Computed values

| Crystal | Symmetry | Method | Re ε_r at 633 nm wavelength | Imaginary dielectric function ε_2(633 nm) |
|---|---|---|---|---|
| MgAuAl | #189 | DFT-r2SCAN | -22 | 14 |
| VWMoCr | #216 | DFT-r2SCAN | 1.6 | 33 |